Q: What does DFT (PBE) give for silver tetrathiophosphate (space group Pmn21, #31) (remark: doubtful: it includes the strain energy of another functional's geometry)?
A: The enthalpy of formation is -0.18 eV per atom.

Task: estimate the HSE06@PBE result for the (100) surface of InCl (space group Cmcm) (4.3 Å film).
Answer: calculated Eg^dir 3.295 eV